* InGaZnO4 in the amorphous phase, O atom (bonded to 3 In and 1 Zn; 2.67 Å from the defect) at interstitial H (charge +1; as a hydroxyl; nearest metals Zn at 2.2 Å, In at 2.5 Å, In at 2.6 Å, Ga at 2.6 Å and In at 2.7 Å): DFT-r2SCAN (remark: such values missed their lab check; a learned potential made the glass) ¹⁷O quadrupole coupling C_Q (eQV_zz/h) 2.40 MHz, electric field gradient asymmetry parameter 0.80